At the HSE06 level, wurtzite-stannite Cu2MgSnS4 shows a calculated bandgap of 1.5 eV. As measured, Cu2MgSnS4 (I-42m) has a band gap of 1.6 eV.
At the r²SCAN+rVV10 level, cubic LiZnSb [F-43m] shows a calculated bandgap of 0.8 eV.
At the HSE06 level, cubic Cs2TlAlF6 [Fm-3m] shows a calculated bandgap of 6.8 eV.
According to G0W0 with spin-orbit coupling, hexagonal KGaSi [P63/mmc] has a calculated bandgap of 0.7 eV.